Computed values

wurtzite ZnO with Sn on 2.08% of the cation sites and compensating vacancies on 2.08% of the cation sites, stress-free, one quasi-random Zn46SnO48 cell
functional: r²SCAN+rVV10
average Born effective charge of Zn perpendicular to the c axis: 2.09 e
mean Z*<sub>zz</sub> of Zn (z ∥ c): 2.13 e
average Born effective charge of Sn perpendicular to the c axis: 3.35 e
mean Z*<sub>zz</sub> of Sn (z ∥ c): 3.88 e
average Born effective charge of O perpendicular to the c axis: -2.07 e
mean Z*<sub>zz</sub> of O (z ∥ c): -2.12 e